Task: estimate the DD-PBE0 on HSE06 geometries result for the N-vacancy pair (N_{O}–Vac_{In}) in cubic In2O3 (charge +1, spin 1/2, on the In site with 6 O at a mean 2.19 Å, about C1 symmetry, nucleus: In with 5 O at 2.09 to 2.24 Å, 3.45 Å from the atom with the most spin) (remark: this charge is never the stable one; the isotropic part lacks core polarization).
Answer: isotropic part of the ¹¹⁵In hyperfine interaction 6.74 MHz and ¹¹⁵In dipolar hyperfine coupling T (A∥ = A_iso + 2T) 0.93 MHz